A Mn_Hf center in m-HfO2 (net spin moment: 4 μB for charge -1, 5 μB for charge -2) was studied in DD-r2SCAN + one-dimensional multiphonon theory with HSE06 coupling (remark: such values missed their lab check badly, and real capture can be far faster), where its direct multiphonon capture cross-section at 300 K (electron capture at charge -1) equals 5e-23 cm².